Crystal, Functional, Remark, q_ads (Bader) [e], ΔΦ upon adsorption (1 adsorbate per 1.35 nm²) [eV], Largest harmonic frequency of the adsorbed species [cm^-1]
adsorbed Si₂ on Ru(101̄5), rev-vdW-DF2, an adsorbate's atoms are at most weakly bonded to each other, 0.58, 0.09, 283